{"formula": "amorphous InGaZnO4 of low density (5.24 g/cm³)", "case": "In atom (with a share of the trapped electrons; neighbours O at 2.08, 2.16 and 2.22 Å; nearest metal In at 2.86 Å; 2.65 Å from the defect) at interstitial H (charge -1; as a hydroxyl; nearest metals Zn at 2.4 Å, In at 2.6 Å, In at 3.0 Å, Ga at 3.2 Å and Ga at 3.2 Å)", "xc": "HSE06 on r²SCAN geometries", "remark": "such values missed their lab check, which had only other elements; a learned potential made the glass; metals trap two of the electrons, and in HSE06 such forms are almost never as stable as charge +1; includes a lasting rearrangement of the glass", "quadrupole coupling constant C_Q of ¹¹⁵In [MHz]": -394, "electric field gradient asymmetry parameter": 0.55}
{"formula": "In2O3 in the amorphous state", "case": "In atom (neighbours O at 2.02, 2.10, 2.14 and 2.22 Å; H at 1.82 Å; nearest metal In at 3.23 Å; 1.82 Å from the defect) at interstitial H (charge -1; as H on metal; nearest metals In at 1.8 Å, In at 1.9 Å, In at 3.2 Å, In at 3.3 Å and In at 3.4 Å)", "xc": "HSE06 on r²SCAN geometries", "remark": "such values missed their lab check, which had only other elements; a learned potential made the glass; usually not the lowest form at this charge; includes a lasting rearrangement of the glass", "quadrupole coupling constant C_Q of ¹¹⁵In [MHz]": 294, "electric field gradient asymmetry parameter": 0.32}
{"formula": "amorphous 4:1:1 indium-gallium-zinc oxide", "case": "In atom (bonded to 5 O; 3.50 Å from the defect) at an O vacancy holding one H (charge +1; as H on metal; the missing O was bonded to 4 In; nearest metals In at 2.0 Å, In at 2.1 Å, In at 2.2 Å, In at 2.8 Å and In at 3.7 Å)", "xc": "DFT (r2SCAN)", "remark": "such values missed their lab check, which had only other elements; a learned potential made the glass", "quadrupole coupling constant C_Q of ¹¹⁵In [MHz]": 158, "electric field gradient asymmetry parameter": 0.71}
{"formula": "amorphous In-Ga-Zn oxide (In:Ga:Zn = 3:1:1)", "case": "In atom (bonded to 5 O at 2.11 to 2.23 Å), defect-free, quenched sample 3", "xc": "DFT (r2SCAN)", "remark": "such values missed their lab check, which had only other elements; a learned potential made the glass", "quadrupole coupling constant C_Q of ¹¹⁵In [MHz]": 183, "electric field gradient asymmetry parameter": 0.83}
{"formula": "amorphous ternary oxide containing indium and gallium in a mole ratio of 3 to 1", "case": "In atom (bonded to 6 O at 2.05 to 2.34 Å), defect-free, melt-quenched sample 2", "xc": "r²SCAN with semicore states", "remark": "such values missed their lab check, which had only other elements; a learned potential made the glass", "quadrupole coupling constant C_Q of ¹¹⁵In [MHz]": 150}
{"formula": "amorphous ternary oxide containing indium and zinc in a mole ratio of 1 to 1", "case": "In atom (bonded to 5 O; 2.62 Å from the defect) at interstitial H (charge +1; as a hydroxyl; nearest metals Zn at 2.4 Å, In at 2.5 Å, Zn at 2.6 Å, In at 2.6 Å and In at 2.7 Å)", "xc": "DFT (r2SCAN)", "remark": "such values missed their lab check, which had only other elements; a learned potential made the glass", "quadrupole coupling constant C_Q of ¹¹⁵In [MHz]": 264, "electric field gradient asymmetry parameter": 0.55}
{"formula": "amorphous In-Ga-Zn oxide (In:Ga:Zn = 5:1:3)", "case": "In atom (bonded to 4 O and 1 H; to 5 O without the defect; 1.96 Å from the defect) at an O vacancy holding two H (charge +2; as one H on metal and a hydroxyl; the missing O was bonded to 3 In and 1 Zn; nearest metals In at 2.1 Å, In at 2.1 Å, In at 2.6 Å, Zn at 2.7 Å and In at 3.6 Å)", "xc": "DFT (r2SCAN)", "remark": "such values missed their lab check, which had only other elements; a learned potential made the glass; includes a lasting rearrangement of the glass", "quadrupole coupling constant C_Q of ¹¹⁵In [MHz]": -410, "electric field gradient asymmetry parameter": 0.58}
{"formula": "amorphous 2:1:1 indium-gallium-zinc oxide", "case": "In atom (bonded to 6 O; to 7 O without the defect; 3.61 Å from the defect) at an O vacancy (charge 0; the missing O was bonded to 3 In and 1 Zn; nearest metals Zn at 1.8 Å, In at 1.9 Å, In at 2.1 Å, In at 2.2 Å and In at 3.6 Å)", "xc": "LAK on r²SCAN geometries", "remark": "such values missed their lab check, which had only other elements; a learned potential made the glass; includes a lasting rearrangement of the glass", "quadrupole coupling constant C_Q of ¹¹⁵In [MHz]": -162}
{"formula": "amorphous 4:2:3 indium-gallium-zinc oxide", "case": "In atom (bonded to 5 O at 2.08 to 2.17 Å), defect-free, melt-quenched sample 4", "xc": "r²SCAN with semicore states", "remark": "such values missed their lab check, which had only other elements; a learned potential made the glass; the sign means little, as η is near 1", "quadrupole coupling constant C_Q of ¹¹⁵In [MHz]": -261}
{"formula": "amorphous 3:1:2 indium-gallium-zinc oxide", "case": "In atom (bonded to 5 O; 3.17 Å from the defect) at an O vacancy (charge +2; the missing O was bonded to 2 In and 2 Zn; nearest metals Zn at 2.1 Å, In at 2.4 Å, In at 2.5 Å, Zn at 2.5 Å and In at 3.2 Å)", "xc": "HSE06 on r²SCAN geometries", "remark": "such values missed their lab check, which had only other elements; a learned potential made the glass", "quadrupole coupling constant C_Q of ¹¹⁵In [MHz]": -343}